Calculated properties

DFT-LDA predicts that Mo2AuSe4 in Fd-3m (on the lattice of Cr2AuSe4) has a magnetic moment per atom of 0.08 Bohr magnetons per atom.
HSE06 hybrid DFT gives NpCo2Si2 in I4/mmm a magnetic moment per atom of 0.00 Bohr magnetons per atom.
HSE06 hybrid DFT gives VTe2 in P-6m2 a magnetic moment per atom of 0.33 Bohr magnetons per atom.
r2SCAN meta-GGA gives CoAgAu5 in R3m a magnetic moment per atom of 0.28 Bohr magnetons per atom.
r2SCAN meta-GGA predicts that RbFeF6 in R-3 has a magnetic moment per atom of 0.38 Bohr magnetons per atom.
DFT (PBEsol) predicts that V4MnIr5 in P4/mmm has a magnetic moment per atom of 0.09 Bohr magnetons per atom.
r2SCAN meta-GGA gives a sheet of CoI2 (on the lattice of CdI2) a magnetic moment per atom of 1.00 Bohr magnetons per atom.
r²SCAN+D3(BJ) gives YFeI in P-3m1 (on the lattice of YGaI) a magnetic moment per atom of 0.62 Bohr magnetons per atom.
r²SCAN+rVV10 predicts that ilmenite-type MnGeO3 in R-3 has a magnetic moment per atom of 0.00 Bohr magnetons per atom.
PBEsol+SOC predicts that Cr5Fe3 in Cmmm has a magnetic moment per atom of 0.67 Bohr magnetons per atom.
HSE06 hybrid DFT gives Mg3HfTi2Ag6 in Cmmm (+1% uniaxial strain along [100]) a magnetic moment per atom of 0.27 Bohr magnetons per atom.
BEEF-vdW predicts that Gd4BiSbS4 in P4/mmm has a magnetic moment per atom of 2.76 Bohr magnetons per atom.
DFT (PBEsol) gives BaSrZrMnO6 in F-43m (spins 120° spiral) a magnetic moment per atom of 0.00 Bohr magnetons per atom.
MS2 predicts that NbCo3Si2 in P4/mmm (on the lattice of NbCo3Ge2) has a magnetic moment per atom of 0.29 Bohr magnetons per atom.
HISS gives CdGd3O in R-3m (-3% uniaxial strain along [0001]) a magnetic moment per atom of 0.00 Bohr magnetons per atom.
DFT (PBEsol) gives Ta6VFe in Cmmm a magnetic moment per atom of 0.01 Bohr magnetons per atom.